DFT results

TiNbPt2 [Cmmm]
functional: r²SCAN
nearest-neighbour spacing d(Pt–Pt): 2.80 angstrom
minimum Ti–Nb interatomic distance: 2.80 angstrom

ZrTiPt6 [P63/mmc]
functional: r²SCAN
nearest-neighbour spacing d(Pt–Pt): 2.75 angstrom
minimum Ti–Pt interatomic distance: 2.81 angstrom
minimum Zr–Pt interatomic distance: 2.81 angstrom

ordered BaGa₃.₅Al₀.₅ [P4̄m2, no. 115]
functional: r²SCAN
nearest-neighbour spacing d(Ga–Ga): 2.61 angstrom
minimum Ga–Al interatomic distance: 2.68 angstrom
minimum Ba–Ga interatomic distance: 3.46 angstrom

GdPtGe2 [Immm]
functional: r²SCAN
nearest-neighbour spacing d(Ge–Ge): 2.40 angstrom
minimum Pt–Ge interatomic distance: 2.49 angstrom
minimum Gd–Ge interatomic distance: 3.01 angstrom

PbHgP₁₄ [Pnma, no. 62]
functional: r²SCAN
nearest-neighbour spacing d(P–P): 2.19 angstrom
minimum Hg–P interatomic distance: 2.53 angstrom
minimum Pb–P interatomic distance: 2.78 angstrom

Sr2SnS3 [C2/c]
functional: r2SCAN+rVV10
minimum Sn–S interatomic distance: 2.60 angstrom
minimum Sr–S interatomic distance: 2.99 angstrom

NpMnSrO₅ [P1̄, no. 2]
functional: r2SCAN+U
minimum Mn–O interatomic distance: 1.99 angstrom
minimum Np–O interatomic distance: 2.00 angstrom
minimum Sr–O interatomic distance: 2.51 angstrom

Ac₂GeBr₂ [P3̄m1, no. 164]
functional: r2SCAN+rVV10
minimum Ac–Ge interatomic distance: 3.19 angstrom
minimum Ac–Br interatomic distance: 3.20 angstrom

K₆O₅AsCl [F4̄3m, no. 216]
functional: r²SCAN
minimum As–O interatomic distance: 1.70 angstrom
minimum K–O interatomic distance: 2.54 angstrom
minimum K–Cl interatomic distance: 3.78 angstrom

ReK₂Br₄Cl₂ [C2/m, no. 12]
functional: r2SCAN+rVV10
minimum Re–Cl interatomic distance: 2.36 angstrom
minimum Re–Br interatomic distance: 2.52 angstrom
minimum K–Cl interatomic distance: 3.17 angstrom

FeTl₄Cl₆ [Cc, no. 9]
functional: r2SCAN+U+rVV10
minimum Fe–Cl interatomic distance: 2.29 angstrom
minimum Tl–Cl interatomic distance: 2.92 angstrom

ordered Rb₀.₅K₀.₅NaSe [P4mm, no. 99]
functional: r2SCAN+rVV10
minimum Na–Se interatomic distance: 2.90 angstrom
minimum K–Se interatomic distance: 3.36 angstrom
minimum Rb–Se interatomic distance: 3.37 angstrom

La4SbP2O [Cmcm]
functional: r2SCAN+rVV10
minimum La–O interatomic distance: 2.36 angstrom
minimum La–P interatomic distance: 2.97 angstrom
minimum La–Sb interatomic distance: 3.33 angstrom

Ba2Pt4In3Sn [P-4m2]
functional: r²SCAN
minimum Pt–In interatomic distance: 2.71 angstrom
minimum Pt–Sn interatomic distance: 2.73 angstrom
minimum Ba–Pt interatomic distance: 3.47 angstrom

Al₂Cu₆Ca₃ [Im3̄m, no. 229]
functional: r²SCAN
minimum Cu–Al interatomic distance: 2.52 angstrom
minimum Ca–Cu interatomic distance: 2.96 angstrom

Hg3ZrS2F6 [P-3m1]
functional: r²SCAN
minimum Zr–F interatomic distance: 2.02 angstrom
minimum Hg–S interatomic distance: 2.39 angstrom